DFT results

| formula | symmetry | method | result |
|---|---|---|---|
| Ni2PdSe6 | C2/m | r²SCAN+rVV10 | elastic constant C46 23.3 GPa |
| La2Ti2O5S2 | I4/mmm | r2SCAN meta-GGA | hole effective mass in the ab plane 0.50 m_0 |
| SrAs2 | P21/c | r²SCAN+rVV10 | convex hull distance ΔE_hull 31 meV/atom; cohesion energy 3.60 eV per atom; mass per unit volume 4.83 g/cc |
| Ti5PdPt2 | P-4m2 | r2SCAN meta-GGA | imaginary part of the interband dielectric function at 3 eV 18; imaginary part of the interband dielectric function at 5 eV 11 |
| C2H6MgO6 | Pbca | r²SCAN+rVV10 | linear pressure coefficient of Eg -29.7 meV/GPa; computed dE_g/d ln V 1.10 eV; computed volume deformation potential of the minimum direct band gap 1.10 eV; bulk modulus 37.0 GPa |
| Li2Hg2In | P4/mbm | r2SCAN meta-GGA | mean imaginary part of the interband dielectric function from 800 to 2500 nm 51 |
| NaBe2GaCl6 | C2/c | r2SCAN meta-GGA | average Bader charge of Na 0.89 e; average Bader charge of Be 1.73 e; average Bader charge of Ga 0.78 e; average Bader charge of Cl -0.85 e |
| ZrRhAuZn | I-4m2 | r2SCAN meta-GGA | partial DOS of Zr 4d states at EF per eV and Zr atom 0.33; partial DOS of Rh 4d states at EF per eV and Rh atom 0.19; partial DOS of Au 5d states at EF per eV and Au atom 0.052; partial DOS of Zn 3d states at EF per eV and Zn atom 0.003 |